DFT results

At the ωB97M-V/SMD//B3LYP-D4 level, the Si–H cleavage reaction of SiF3-H with NH2O⁻ in water (microsolvated by 3 extra waters, 1 mol/L etchant, associative route) (remark: this method missed its lab check) shows an electronic energy of the fourth transition state relative to the separated reactants (Si-H breaks and H transfer) of -97.2 kJ/mol and a relative electronic energy of the product complex (separated reactants set to zero) of -200.0 kJ mol⁻¹. At the ωB97M-V/SMD//B3LYP-D4 level, the Ga(OH)2(H2O)-AsH2 + HO2⁻ reaction in aqueous solution (Ga–As bond oxidation, GaAs cluster model) (extra explicit H2O: 3, etchant: 1 mol/L, reaction type: multistep oxidation) (remark: this method missed its lab check; includes the metal's uptake of water; the metal may hold too few waters) shows an electronic energy of the fourth transition state relative to the separated reactants (Ga-As breaks and 2 H transfers) of -320.1 kJ/mol. According to ωB97M-V/SMD//B3LYP-D4, rupture of the Si–N linkage of Si(CH3)(NH2)2-NHSiH3 (a molecular model of SiCN) on attack by HF together with HCl in water (3 additional explicit water molecules, 1 M preassociated etchant, associative pathway) (remark: this method missed its lab check; no saddle was found, so a constrained structure stands in for it) has a relative electronic energy of TS4 (Si–N bond breaking, separated reactants set to zero) of -136.5 kJ mol⁻¹.